First-principles data

## a-InZnO (In:Zn = 1:2), O atom (bonded to 2 In and 2 Zn; to 2 In and 1 Zn without the defect; 2.75 Å from the defect) at interstitial H (charge -1; as a hydroxyl; nearest metals Zn at 2.4 Å, Zn at 2.4 Å, Zn at 2.4 Å, Zn at 2.4 Å and In at 2.5 Å)
DFT (r2SCAN) results
remark: not checked against measurements; a learned potential made the glass; it may ionize in a larger cell; metals trap two of the electrons, and in HSE06 such forms are almost never as stable as charge +1; without the cell's charged background, about 0.2 eV higher per unit of positive charge; with the core hole its sign may differ
initial-state O 1s binding-energy shift (relative to its element's mean in the defect-free film): -0.30 eV
initial-state O 1s binding-energy shift (relative to the same atom without the defect): 0.17 eV

## H2* → 2H* step on Ru(0001) precovered with N,N'-dimethylacetamidinate (Me-amd) at 1.9 per nm², 1.59 nm² cell, Me-amd: N,N'-dimethylacetamidinate
harmonic transition-state theory on r2SCAN+rVV10//rev-vdW-DF2 results
remark: the same calculation in rev-vdW-DF2 missed its lab check on clean surfaces' barriers
log10 of the forward rate constant in s⁻¹ (200 °C): 11.4
log10 of the forward rate constant in s⁻¹ (300 °C): 11.7
log10 of the forward rate constant in s⁻¹ (400 °C): 11.9
log10 of the backward rate constant in s⁻¹ (300 °C, per site at unit coverages): 8.5
log10 of the reaction probability per collision from the gas (300 °C, if the layer doesn't block it): 0.0

## reaction Ru(chd)(CO)3* → Ru(chd)(CO)2* + CO* on Al/Ru-terminated RuAl(110), chd: 1,3-cyclohexadiene
harmonic transition-state theory on RPBE//rev-vdW-DF2 results
remark: the barrier may be too low, as DFT didn't follow the whole path
log10 of the forward rate constant in s⁻¹ (200 °C): 11.5
log10 of the forward rate constant in s⁻¹ (300 °C): 11.7
log10 of the forward rate constant in s⁻¹ (400 °C): 11.9
log10 of the backward rate constant in s⁻¹ (300 °C, per site at unit coverages): 0.5
log10 of the reaction probability per collision from the gas (300 °C): 0.0

## clean MgO(100) surface, one impact of a neutral 25 eV Ar atom, incident along the normal, aimed at a point 0.1 Å from the highest Mg atom, on a line that passes 0.10 Å from Mg at the top and 0.09 Å from O 2.1 Å below the top, slab at 0 K, depths below the host's highest atom, negative above it
r2SCAN molecular dynamics results
remark: the total energy wasn't well conserved; one trajectory, not a mean
kinetic energy of the projectile (at 61.1 fs): 0.61 eV
kinetic energy of the projectile (at 83.2 fs): 2.70 eV
kinetic energy of the projectile (at 100.2 fs): 3.60 eV
kinetic energy of the projectile (at 115.2 fs): 3.74 eV
kinetic energy of the projectile (at 130.1 fs): 3.72 eV
kinetic energy of the projectile (at 145.1 fs): 3.69 eV

## nitrogen vacancy (V_N) in the vicinity of the Si3N4/GaN(1-100) interface, z = 0.5 Å into GaN, with z = 0 at interface 2, site surrounded by 3 Ga and 1 Si nearest neighbours
TASK results
remark: one site in one model; includes a wider rearrangement of the stack; not converged with the cell's size; the same calculation in HSE06 missed its lab check
effective correlation energy U (charge +1): 1.89 eV

## the aqueous cleavage of the Ge-Si bond of Ge(SiH3)(OH)2-SiH3 (a cluster model of SiGe) by OH⁻, 4 further explicit waters, etchant at 1 mol/L, associative path
LC-ωPBE-D3(BJ)/SMD//B3LYP-D4 results
remark: this method missed its lab check
Gibbs energy of the reactant complex relative to the separated reactants (25 °C): 2.4 kJ/mol
Gibbs energy of the first transition state relative to the separated reactants (Ge-O forms and H transfer, 25 °C): 31.9 kJ/mol
Gibbs energy of the first intermediate relative to the separated reactants (adduct, 25 °C): 22.8 kJ/mol
Gibbs energy of the second transition state relative to the separated reactants (Ge-Si breaks, 25 °C): 88.7 kJ/mol
Gibbs energy of the second intermediate relative to the separated reactants (with the bond broken and a new group on the center, 25 °C): 78.5 kJ/mol
Gibbs energy of the third transition state relative to the separated reactants (H transfer, 25 °C): 82.8 kJ/mol

## the aqueous cleavage of the Si-Si bond of SiH3-SiH3 (a cluster model of silicon) by F⁻, 1 further explicit water, etchant at 1 mol/L, associative path
PBE0-D3(BJ)/SMD//B3LYP-D4 results
remark: this method missed its lab check; in ωB97M-V/SMD it lies below a neighboring minimum, so is no barrier from that side; with so few waters the separated reactants lie too high, so the etchant seems too reactive
Gibbs energy of the first transition state relative to the separated reactants (Si-F forms, 25 °C): 24.1 kJ/mol

## solid Li(C17H35N4) (C17H35N4 has SMILES CCN(CC)CCN=C(C)C=C(C)[N-]CCN(CC)CC), molecular crystal, space group P-1, Z = 4 in the primitive cell
rev-vdW-DF2 results
density: 1.077 g/cm³